{"formula": "trigonal Bi₂Se", "sg": "P3̄m1, no. 164", "xc": "LDA", "DOS within ~0.4 eV of E_F [states/eV per atom]": 0.430}
{"formula": "Na3ScF2I4", "sg": "I4/mmm", "xc": "r2SCAN", "remark": "doubtful", "CBM effective mass [m_e]": 2.93}